Simulation summary

r²SCAN+U gives WCu3O6 (Ia-3) a formation energy of -1.30 eV per atom.

DFT-r2SCAN gives CO2 (P42/mnm) a formation energy of -1.36 eV per atom.

DFT-r2SCAN gives Ta3CeS6 (P-62m) a formation energy of -1.56 eV per atom.

DFT-r2SCAN gives Al2AgTlSi2O8 (R3) a formation energy of -2.58 eV per atom.

DFT-r2SCAN gives Sc2NiOs3 (R-3m) a formation energy of -0.44 eV per atom.

r²SCAN+U gives NpPr2O4Se (R-3m) a formation energy of -3.42 eV per atom.

DFT-r2SCAN gives BeZn3S4 (R3m) a formation energy of -1.00 eV per atom.

DFT-r2SCAN predicts that BeV2B5 (Cm) has a formation energy of -0.47 eV per atom.

DFT-r2SCAN gives CoMn7 (Im-3m) a formation energy of -0.02 eV per atom.

r²SCAN+D4 gives Hg2O (Cm) a formation energy of -0.24 eV per atom.

DFT-PBEsol gives ReNb2B2 (P4/mbm) a formation energy of -0.70 eV per atom.

DFT-HSE06 gives CaB6O4N4 (Pbcn) a formation energy of -2.00 eV per atom.

DFT-r2SCAN gives Y2BaS4 (Pnma) a formation energy of -2.49 eV per atom.

DFT-HSE06 predicts that Be2MgCl6 (I-42d) has a formation energy of -1.66 eV per atom.

r²SCAN+rVV10 gives AlGe8Sb (Pmn21) a formation energy of -0.02 eV per atom.

DFT-r2SCAN predicts that Sn4Y9S10 (Cmmm) has a formation energy of -1.90 eV per atom.